Computed values

* SOF2 (P21), (11-1) surface: r²SCAN+rVV10 γ_surf 0.21 J m-2